DFT results

Within DFT (LDA), a (11-20)-oriented surface of sodium ferrite (R-3m) (film 7.1 angstroms in thickness) is found to have a γ_surf of 1.50 J/m^2.
A Vac_Na^0 center in Na1 O2 V1 (C2/m) (+1.5% equibiaxial strain in (001) ∥ {0001}_hex, supercell size: 36 atoms, pure elemental reservoirs) was studied in DFT-PBEsol (remark: not the ground state), where its energy of formation equals 0.45 eV.